Mg5NiO6 (C2/m) | r2SCAN+U | Mg-projected ⟨ω_ph⟩ 351 cm-1 | Ni-projected ⟨ω_ph⟩ 230 cm-1 | O-projected ⟨ω_ph⟩ 448 cm-1
LiNO3 (R-3c) | r2SCAN meta-GGA | Li-projected ⟨ω_ph⟩ 300 cm-1 | N-projected ⟨ω_ph⟩ 959 cm-1 | O-projected ⟨ω_ph⟩ 498 cm-1
As2Se3 (P-1) | r2SCAN+rVV10 | As-projected ⟨ω_ph⟩ 165 cm-1 | Se-projected ⟨ω_ph⟩ 132 cm-1
BaP10 (Cmc21) | r2SCAN meta-GGA | Ba-projected ⟨ω_ph⟩ 63 cm-1 | P-projected ⟨ω_ph⟩ 290 cm-1
Ag6ZrF12 (R-3) | r2SCAN meta-GGA | Ag-projected ⟨ω_ph⟩ 99 cm-1 | Zr-projected ⟨ω_ph⟩ 223 cm-1 | F-projected ⟨ω_ph⟩ 215 cm-1
adamite (Zn2(AsO4)(OH)) | r2SCAN meta-GGA | Zn-projected ⟨ω_ph⟩ 172 cm-1 | H-projected ⟨ω_ph⟩ 1697 cm-1 | As-projected ⟨ω_ph⟩ 332 cm-1 | O-projected ⟨ω_ph⟩ 454 cm-1
CuInTe2 (Pmn21) | r2SCAN+rVV10 | Cu-projected ⟨ω_ph⟩ 123 cm-1 | In-projected ⟨ω_ph⟩ 111 cm-1 | Te-projected ⟨ω_ph⟩ 112 cm-1
Zn2P2S6 (C2/m) | r2SCAN+rVV10 | Zn-projected ⟨ω_ph⟩ 104 cm-1 | P-projected ⟨ω_ph⟩ 414 cm-1 | S-projected ⟨ω_ph⟩ 253 cm-1